Simulation summary

Q: What does r2SCAN meta-GGA give for S3 Sc2 in C2/m, no. 12?
A: The net magnetic moment μ is 0.00 μB per atom.

Q: What does DFT (PBEsol) give for La1 Te1 in P-6m2, no. 187?
A: The shear modulus of elasticity is 28 GPa and the Young's modulus is 72 GPa.